Cd2Ge2As3P (C2), (30-1) surface by r2SCAN+rVV10 -> surface energy γ 0.8 J m⁻²